Simulation summary

Compound & Space group & System & Theory & Result \\
\hline
rhombohedral Ca2AsPS6 & No. 146 & +0.5% equibiaxial strain in (0001) & HSE06+D3 & calculated smallest direct gap 3.549 eV; energy relative to the unstrained cell 0.215 meV/atom; mean in-plane stress, positive in tension 0.375 GPa \\
monoclinic W4SeTe7 & No. 8 & -1.6% axial strain in the [001] direction & r2SCAN+rVV10 & calculated smallest direct gap 1.062 eV \\